Crystal; Symmetry; System; Theory; Remark; Result
Al (aluminum); Fm-3m; fluorine atoms randomly occupying aluminum lattice sites, N_defects/N_sites = 2.9/100; r2SCAN on PBEsol geometries; many defects may have changed form on relaxing; "rough proportion of the projected density of states (PDOS) at the Fermi energy due to aluminum 98 %; rough proportion of the projected density of states (PDOS) at the Fermi energy due to fluorine 2 %"
Cu; Fm-3m; randomly placed Ni atoms on Cu sites, 5.8 per 100 lattice sites; r2SCAN on PBEsol geometries; -; "rough proportion of the projected density of states (PDOS) at the Fermi energy due to copper 81 %; rough proportion of the projected density of states (PDOS) at the Fermi energy due to nickel 19 %"
CoSi2 (cobalt disilicide); Fm-3m; silver atoms randomly occupying cobalt lattice sites, defect-to-lattice-site ratio 5.8:100, corresponding to 17% of the cobalt positions; r2SCAN on PBEsol geometries; -; "rough proportion of the projected density of states (PDOS) at the Fermi energy due to cobalt 67 %; rough proportion of the projected density of states (PDOS) at the Fermi energy due to silicon 26 %; rough proportion of the projected density of states (PDOS) at the Fermi energy due to silver 7 %"